Computed values

Task: estimate the PBEsol result for a neutral Ti vacancy (V_Ti) (site 2 of 2) in Ti4Zr3N7 (C2/m, #12) (42-atom cell).
Answer: electronic density of states near the Fermi level (within about 0.4 eV) 0.355 states/eV per atom

Q: What does PBE+D3(BJ) give for a 2D form of ordered Hf0.5Zr0.5S2 (C2/m, #12) (3 layers)?
A: The ionization potential (IP) is 6.33 eV.

Task: estimate the MACE-MPA-0 (machine-learned potential) result for the (100) facet of ordered W0.4Mo0.6 (C2/m, #12) (12.8 Å film).
Answer: surface energy σ 3.15 J/m2

Q: What does PBEsol give for the (110) surface of TiTaSi4 (F222) (8.3 Å film)?
A: The electronic density of states near the Fermi level (within about 0.2 eV) is 0.534 states/eV per atom.